First-principles data

BiS2 in C2/m / a photodiode's simulation (drift-diffusion, with HSE06's gap and carriers and r2SCAN+rVV10's spectrum) / bandwidth (BW) as a photodiode: 4.64 GHz / η × f_3dB: 4.63 GHz / J_sat: 1419.8 A/cm² / QE at 850 nm: 100 %
Ga2GeO5 in P-1 / HSE06 / magnetic moment: 0.00 μB per atom
Fe8Si in C2/m, #12 / r2SCAN / formation energy: -0.12 eV per atom
SrRhBi2 in Cmcm / r2SCAN+rVV10 / bulk modulus B_0: 64 GPa
orthorhombic silicon diarsenide / DD-RSH-CAM with spin-orbit coupling / computed energy by which the lowest direct gap exceeds the band gap with the DD-RSH-CAM functional: 0.13 eV
Hg3ZrSe2Br6 in P21/c / r2SCAN+rVV10 / magnetic moment: 0.00 μB per atom
HfSc3N4 in Pm-3m, #221 / r2SCAN / bulk modulus B_0: 234 GPa
Y3O4Br in Cmcm, #63 / Boltzmann equation in the hybrid HSE06 / HSE06 BTE fraction of phonon thermal conductivity arising from intermode tunneling at 300 K: 4.96 % / anisotropy factor κ_lat(max)/κ_lat(min) at T = 300 K from the BTE with the HSE06 hybrid functional: 1.85 / smallest principal value of the HSE06 BTE lattice thermal conductivity tensor at 300 K: 3.88 W m-1 K-1 / mode-averaged relative phonon linewidth ⟨Γ/ω⟩ (HSE06 + BTE, 300 K): 1.61 % / directionally averaged HSE06 κ_L at 300 K: 5.74 W m-1 K-1
MgRaF4 in Cmcm, #63 / r2SCAN+rVV10 / computed band gap: 7.64 eV
GaTb3Te2 in C2/m, #12 / r2SCAN / bulk modulus B_0: 59 GPa
Co7Fe3 in C2/m, #12 / r2SCAN / formation energy: -0.12 eV per atom
InZnYb in P6_3/mmc, #194 / r2SCAN / volumetric mass density: 8.62 g/cm^3 / energy above the convex hull of competing phases: 13 meV atom⁻¹ / cohesive energy: 2.44 eV per atom / electronic density of states at the Fermi level N(E_F): 0.68 per eV per atom
Zr2YN3 in I4/mmm, #139 / r2SCAN / modulus of rigidity: 159 GPa / Young's modulus: 386 GPa
1T-hafnium(IV) telluride / r2SCAN+D4 / modulus of rigidity: 19 GPa / Young's modulus: 45 GPa
Cd15Mg2K2 in R-3m, #166 / r2SCAN / r2SCAN resistivity of a square wire of width 8 nm at 300 K, including any spin-orbit correction: 52.4 μΩ cm / electron transport relaxation time τ_tr at 300 K (Drude model, r2SCAN, incl. any SOC correction): 6.6 fs / electrical resistivity due to phonon scattering at 77 K in the Ziman approximation, using r2SCAN with any correction for spin-orbit interaction: 7.83 μΩ cm / ħω_p (r2SCAN, incl. any SOC correction): 4.60 eV / (1/ρ)(dρ/dT) of the phonon-limited resistivity at 300 K in r2SCAN with any SOC correction: 0.341 % per K / resistivity anisotropy ρ_max/ρ_min (r2SCAN, with any spin-orbit correction): 1.13
Al3Au2La in C2/m, #12 / r2SCAN / r2SCAN electron-phonon resistivity at 300 K in the lowest-resistivity direction: 15.49 μΩ cm
Y5As4S in Immm / anisotropic Eliashberg theory in r2SCAN / anisotropic Eliashberg T_c (r2SCAN, with any spin-orbit correction): 0.0 K
CaZn2O3 in Cmc21, (010) surface / r2SCAN / surface energy γ: 0.99 J m⁻²
bismuth(III) azide in P-1, #2 / r2SCAN+D4 / formation energy: 0.54 eV per atom
Mg6TeS5 in C2/m, #12 / HSE06 / HSE06 BTE lattice thermal conductivity κ_L in the best-conducting direction at 300 K: 2.24 W m-1 K-1
ZrZn in Pm-3m, (111) surface / r2SCAN / electron work function: 3.90 eV
Zr3Y2Si4 in P2_1/c, #14, (1 1 0) slab / r2SCAN / surface energy γ: 1.76 J m⁻²
SrTe3O8 in C2/c, #15 / r2SCAN, quasi-harmonic to first order / r2SCAN-calculated average linear thermal expansivity at T = 300 K: 11.0 ppm/°C / mean α_L (r²SCAN, 300–1000 K): 11.7 ppm/°C / Grüneisen γ (300 K, r²SCAN): 0.65 / r2SCAN thermal pressure coefficient at 300 K: 1.42 MPa/K / axial thermal expansivity along a at T = 300 K from r²SCAN: 13.2 ppm/°C / coefficient of thermal expansion α_b in the b direction at 300 K calculated with r2SCAN: 11.5 ppm/°C
GaTiGe in Cmcm, #63 / r2SCAN with the coupling to phonons / electronic specific heat coefficient γ calculated with r2SCAN: 4.97 mJ/(mol K²)
ilmenite AgSbO3 in R-3 / r2SCANh / static k value: 9.8
mullite-type Al2Ga2Bi2O9 / a calculation of effective masses (r2SCAN on HSE06's structure, without spin-orbit coupling) / energy separation between the CBM and the opposite-spin conduction band edge: 0.00 eV / energy of the next band above the CBM at the same k-point, relative to the CBM: 1.21 eV / smallest energy separation to the next band among states near the valence band maximum: 0.00 eV / hole effective mass in the lightest direction: 1.20 mₑ / maximum eigenvalue of the hole effective-mass tensor: 5.78 mₑ / absolute VBM offset between spin channels: 0.00 eV
Zn2AgBO4 in I-42m, #121 / r2SCAN / ε_∞ (r2SCAN): 4.31
Bi2CaO6 in P-31m, #162 / DD-RSH-CAM with spin-orbit coupling / computed band gap: 3.91 eV
AlNdSrO4 in I4mm, #107, (0 0 1) slab / r2SCAN+rVV10 (remark: may be polar) / surface energy γ: 1.37 J m⁻²
ZnSr2S3 in Pnma, #62 / DD-r2SCANH with spin-orbit coupling / computed band gap: 3.99 eV
Ga2Cu2Er in P4/nmm, #129 / r2SCAN (remark: 4f levels left out) / computed band gap: 0.00 eV
In6HgTe4 in P-1, #2, (1 1 0) slab / r2SCAN+rVV10 / surface energy γ: 0.40 J m⁻²